| Crystal | Symmetry | System | Theory | Remark | Result |
|---|---|---|---|---|---|
| As₂In₄NP | No. 115 | - | DFT (PBEsol) | - | volume 23.8 Å³ per atom |
| Al2C | P63/mmc | - | DFT-LDA | - | volume 12.6 Å³ per atom |
| N₂ScY | No. 59 | - | PET-OMat-S (machine-learned potential) | - | ΔEf -1.83 eV/atom |
| Ti3VC2Ge2 | P3m1 | - | DFT (PBEsol) | - | C33 317.0 GPa; C44 143.5 GPa; Poisson's ratio (Voigt–Reuss–Hill average) 0.240; aggregate compressional wave velocity VP 7.378 km s⁻¹; polycrystalline transverse sound velocity 4.313 km s⁻¹; Debye temperature derived from elastic moduli 612.0 K |
| Ca₂SeSnTe₂ | No. 12 | - | DFT (PBEsol) | doubtful: it relaxed to a cell whose proportions differ from the given one's by over 8% | volume 29.7 Å³ per atom |
| NbPt3S6Se2 | P3m1 | - | r2SCAN+D3(BJ) | - | theoretical density 7.179 g/cm3; average distance from each atom to its closest neighbor 2.435 Å; unit cell dimension a 3.547 Å; unit-cell parameter c 21.84 Å; ⟨dNN⟩ (Nb site, 6-fold coordination) 2.510 Å |
| HfIrTaTi₃ | No. 160 | - | MACE-MPA-0 (machine-learned potential) | - | volume 17.4 Å³ per atom |
| GaWCN | P3m1 | on the lattice of AlWCN | OFR2 | - | DOS within ~0.2 eV of EF 0.237 states/eV per atom; mean Fermi velocity ⟨vF⟩ 4.519 10⁵ m/s |
| N₄Ta₂TiV | No. 99 | - | MACE-MPA-0 (machine-learned potential) | - | volume 10.1 Å³ per atom |
| HgSeTe₂Zn₂ | No. 44 | - | DFT (PBEsol) | doubtful: the gap is so narrow that the bands may be inverted | electron effective mass 0.03 m₀ |
| wurtzite GaN | - | -1% biaxial strain in the (10-10) plane | GFN1-xTB (tight binding) | - | strain energy per atom 1.653 meV/atom; direction-averaged in-plane stress σip (positive for tension) -2.072 GPa |
| Ir₃Ru | No. 123 | on the lattice of FeIr3 | PBEsol+SOC | - | DOS within ~0.4 eV of EF 0.876 states/eV per atom |